{"compound": "GaNb2C MAX phase", "space_group": "P63/mmc", "system": "point defect Sn_{Ga}, substituted fraction x = 1/8", "method": "r²SCAN+SOC", "substitution energy E_sub [eV]": 0.48}
{"compound": "tetragonal CaSrGe", "space_group": "P4/nmm", "system": "point defect Y_{Ca}, substituted fraction x = 1/8", "method": "MACE-MPA-0 (machine-learned potential)", "substitution energy E_sub [eV]": -0.03}
{"compound": "alpha-Al2O3", "system": "point defect Mn_{Al}, substituted fraction x = 1/16", "method": "hybrid DFT (HSE06)", "remark": "doubtful: it includes the strain energy of another functional's geometry", "substitution energy E_sub [eV]": 3.83}
{"compound": "L10 IrNb", "system": "point defect Ga_{Nb}, substituted fraction x = 1/16", "method": "DFT (PBEsol)", "substitution energy E_sub [eV]": 0.29}
{"compound": "monoclinic Cd3Mg3S4Te2", "space_group": "Cm", "system": "point defect In_{Mg} (site 1 of 3), substituted fraction x = 1/9", "method": "r²SCAN+rVV10+SOC", "remark": "doubtful: it includes the strain energy of another functional's geometry", "substitution energy E_sub [eV]": 2.57}
{"compound": "monoclinic AlGaAsSb", "space_group": "Cm", "system": "point defect Ge_{Ga} (site 1 of 3), substituted fraction x = 1/9", "method": "r²SCAN+D3(BJ)", "remark": "doubtful", "substitution energy E_sub [eV]": 1.32}
{"compound": "TiPd2", "space_group": "I4/mmm", "system": "In substituting for Ti, 1 in 9", "method": "PET-MAD-S 1.6 (machine-learned potential)", "substitution energy E_sub [eV]": 0.53}
{"compound": "monoclinic WTa2", "space_group": "C2/m", "system": "point defect Mo_{W}, substituted fraction x = 1/12", "method": "hybrid DFT (HSE06)", "substitution energy E_sub [eV]": -0.19}
{"compound": "hexagonal Al5Rh2", "space_group": "P63/mmc", "system": "point defect Co_{Rh} (9-fold site), substituted fraction x = 1/8", "method": "DFT (PBEsol)", "substitution energy E_sub [eV]": 0.74}
{"compound": "CuAu-ordered InCuS2", "space_group": "P-4m2", "system": "point defect Pb_{In}, substituted fraction x = 1/8", "method": "PBEsol+D3(BJ)", "remark": "doubtful: it includes the strain energy of another functional's geometry", "substitution energy E_sub [eV]": 1.41}
{"compound": "monoclinic Ge3Bi2Te6", "space_group": "Cm", "system": "point defect Se_{Te} (site 4 of 6), substituted fraction x = 1/18", "method": "MACE-MPA-0 (machine-learned potential)", "remark": "doubtful: it includes the strain energy of another functional's geometry", "substitution energy E_sub [eV]": -0.27}
{"compound": "stannite SnMnCu2Se4", "space_group": "I-42m", "system": "point defect Sb_{Sn}, substituted fraction x = 1/4", "method": "AM05", "remark": "doubtful: it includes the strain energy of another functional's geometry", "substitution energy E_sub [eV]": 0.86}
{"compound": "Nb2AlC MAX phase", "space_group": "P63/mmc", "system": "Sb substituting for Nb, 1 in 16", "method": "DFT (r2SCAN)", "substitution energy E_sub [eV]": 4.94}
{"compound": "β-YbLaS3", "system": "point defect Sr_{La}, substituted fraction x = 1/6", "method": "hybrid DFT (HSE06)", "remark": "doubtful: it includes the strain energy of another functional's geometry", "substitution energy E_sub [eV]": 2.87}
{"compound": "L21 AlRu2Nb", "system": "vanadium on the Nb site, substituted fraction x = 1/8", "method": "DFT (PBEsol)", "substitution energy E_sub [eV]": 0.21}
{"compound": "y-Y2Si2O7", "system": "point defect Cr_{Si} (site 2 of 2), substituted fraction x = 1/8", "method": "DFT (PBEsol)", "substitution energy E_sub [eV]": 3.66}